Computed values

Q: What does transition-state theory on r2SCAN+rVV10 give for the reaction Si-H* + GaMe3 → Si-GaMe2* + CH4 (ligand exchange on a hydrogen-ended surface) on dimerized Si(100)-(2×1), θ(H) = 1 ML, one H on every dimer atom (slab model with a 1.18 nm² lateral cell) (remark: not checked against measurements)?
A: The decadic logarithm of the rate per available site in 1/s, from the gas phase over the barrier, at 1 Torr and 100 °C is -8.5, the decadic logarithm of the rate per available site in 1/s, from the gas phase over the barrier, at 1 Torr and 200 °C is -6.6, the decadic logarithm of the rate per available site in 1/s, from the gas phase over the barrier, at 1 Torr and 300 °C is -5.4, the decadic logarithm of the rate per available site in 1/s, from the gas phase over the barrier, at 1 Torr and 400 °C is -4.5, the log10(k/s⁻¹) from the adsorbed state at 100 °C is -1.5 and the log10(k/s⁻¹) from the adsorbed state at 200 °C is 1.5.